Calculated properties

1. CuBe2AlSe4 in Pc: r²SCAN r2SCAN high-frequency relative permittivity 6.17
2. rhombohedral barium fluorosilicate in R3̄m: r²SCAN r2SCAN high-frequency relative permittivity 2.18
3. monoclinic KAlSi₃O₈ in Cm: r²SCAN r2SCAN high-frequency relative permittivity 2.31
4. orthorhombic Cs₂LiPO₄ in Cmc2₁: r²SCAN r2SCAN high-frequency relative permittivity 2.65
5. BeSO4 in Pc: r²SCAN r2SCAN high-frequency relative permittivity 2.30
6. orthorhombic Tl₂TiO₃ in Pnma: r²SCAN r2SCAN high-frequency relative permittivity 5.13
7. Sr2HfO4 in Cmce: r²SCAN r2SCAN high-frequency relative permittivity 3.77
8. Ba2AuO2Cl in R-3m: r²SCAN r2SCAN high-frequency relative permittivity 3.52
9. rhombohedral RaTiO₃ in R3m: r²SCAN r2SCAN high-frequency relative permittivity 4.89
10. AcHCl2 in P63/mmc: r²SCAN r2SCAN high-frequency relative permittivity 3.06
11. monoclinic SrSb₂O₄ in C2: r²SCAN r2SCAN high-frequency relative permittivity 4.12
12. tetragonal Na₂Be₄CP₂ in I4/mmm: r²SCAN r2SCAN high-frequency relative permittivity 7.25